First-principles data

CuAu-ordered Ga2SbAs, point defect Zn_Ga, 1 in 16 by DFT (r2SCAN) (remark: doubtful) => ΔE_sub 0.40 eV
Hf2NbN3 (P-3m1), Sb substituting for Nb, 1 in 4 by PET-OMAD-S (machine-learned potential) => ΔE_sub 5.61 eV
TiWC2 (R-3m, No. 166), point defect Cl_C, 1 in 26 by PET-OMat-S (machine-learned potential) => ΔE_sub 0.90 eV
half-Heusler yttrium platinum bismuth, point defect Ag_Pt, 1 in 8 by LAK (remark: doubtful) => ΔE_sub 2.47 eV
SnGeSe4 (P-3m1, No. 164), point defect Bi_Sn, 1 in 4 by SevenNet-0 (machine-learned potential) (remark: doubtful: it includes the strain energy of another functional's geometry) => ΔE_sub 0.91 eV
Ga3PAs2 (Cm, No. 8), point defect N_P, 1 in 6 by PET-OMat-S (machine-learned potential) => ΔE_sub 1.11 eV
CdHg2Te3 (C2, No. 5), point defect Ga_Hg, 1 in 8 by rSCAN (remark: doubtful: it includes the strain energy of another functional's geometry) => ΔE_sub 0.43 eV
wurtzite cadmium monosulfide, point defect In_Cd, 1 in 18 by DFT (r2SCAN) => ΔE_sub 0.98 eV
HfSnS2Se2 (P3m1, No. 156), point defect Sb_S (next to 3 Hf), 1 in 8 by r2SCAN+D3(BJ) => ΔE_sub 3.51 eV
CrNbS4 (P-6m2), Co substituting for Cr, 1 in 4 by rVV10 (remark: doubtful: the cells may be in different spin or electronic states, so their differences needn't come from the stated change) => ΔE_sub 1.59 eV
YB2C2 (P4/mbm), Ta substituting for Y, 1 in 8 by LAK (remark: doubtful: it includes the strain energy of another functional's geometry) => ΔE_sub 3.85 eV
tetragonal rutile tin(IV) oxide, point defect Al_Sn, 1 in 8 by DFT (r2SCAN) (remark: doubtful) => ΔE_sub -1.09 eV